First-principles data

Calculations on the Σ51 (117)[1-10] symmetric tilt grain boundary in diamond-cubic C with DFT (r2SCAN) (remark: a lower structure may exist) yield a closest C-C contact distance of 1.48 Å.